First-principles data

r²SCAN run on Cu₂Ga₂S₃Te [C2, No. 5] finished: mean phonon frequency (Cu) = 117 cm-1, mean phonon frequency (Ga) = 174 cm-1, mean phonon frequency (Te) = 130 cm-1, mean phonon frequency (S) = 269 cm-1
r²SCAN run on orthorhombic LaS₂ finished: mean phonon frequency (La) = 112 cm-1, mean phonon frequency (S) = 225 cm-1
r²SCAN+U run on HfMnO₃ [R-3, No. 148] finished: mean phonon frequency (Mn) = 180 cm-1, mean phonon frequency (Hf) = 162 cm-1, mean phonon frequency (O) = 427 cm-1
r²SCAN+U run on AlMoO3 [P21/m] finished: mean phonon frequency (Al) = 444 cm-1, mean phonon frequency (Mo) = 221 cm-1, mean phonon frequency (O) = 488 cm-1
r²SCAN run on ScCrS3 [R-3] finished: mean phonon frequency (Sc) = 210 cm-1, mean phonon frequency (Cr) = 225 cm-1, mean phonon frequency (S) = 250 cm-1
r²SCAN run on H₁₂Li₄N₆Zn [C222₁, No. 20] finished: mean phonon frequency (Li) = 404 cm-1, mean phonon frequency (Zn) = 163 cm-1, mean phonon frequency (N) = 468 cm-1, mean phonon frequency (H) = 1616 cm-1
r²SCAN run on GaIrTh [P-62m, No. 189] finished: mean phonon frequency (Th) = 94 cm-1, mean phonon frequency (Ir) = 91 cm-1, mean phonon frequency (Ga) = 151 cm-1
r²SCAN run on NaNb3O8 [Pmmn] finished: mean phonon frequency (Na) = 151 cm-1, mean phonon frequency (Nb) = 262 cm-1, mean phonon frequency (O) = 433 cm-1
r²SCAN run on NiAs-type MnSe finished: mean phonon frequency (Mn) = 129 cm-1, mean phonon frequency (Se) = 138 cm-1
r²SCAN+U run on CrF₆Zn [R-3, No. 148] finished: mean phonon frequency (Zn) = 178 cm-1, mean phonon frequency (Cr) = 382 cm-1, mean phonon frequency (F) = 306 cm-1
r²SCAN run on Ru₄Sn₆Y [I-42m, No. 121] finished: mean phonon frequency (Y) = 93 cm-1, mean phonon frequency (Ru) = 179 cm-1, mean phonon frequency (Sn) = 132 cm-1
r²SCAN run on CaZn2N2 [P-3m1] finished: mean phonon frequency (Ca) = 229 cm-1, mean phonon frequency (Zn) = 176 cm-1, mean phonon frequency (N) = 433 cm-1
r²SCAN run on LuO₃Rh [Pnma, No. 62] finished: mean phonon frequency (Lu) = 125 cm-1, mean phonon frequency (Rh) = 249 cm-1, mean phonon frequency (O) = 454 cm-1
r²SCAN run on CuMnS₄Sb [Imma, No. 74] finished: mean phonon frequency (Cu) = 118 cm-1, mean phonon frequency (Mn) = 165 cm-1, mean phonon frequency (Sb) = 126 cm-1, mean phonon frequency (S) = 223 cm-1
r²SCAN+rVV10 run on SrCuSb [P63/mmc] finished: mean phonon frequency (Sr) = 109 cm-1, mean phonon frequency (Cu) = 128 cm-1, mean phonon frequency (Sb) = 118 cm-1
r²SCAN+rVV10 run on S₄SiTl₄ [Cc, No. 9] finished: mean phonon frequency (Tl) = 45 cm-1, mean phonon frequency (Si) = 381 cm-1, mean phonon frequency (S) = 209 cm-1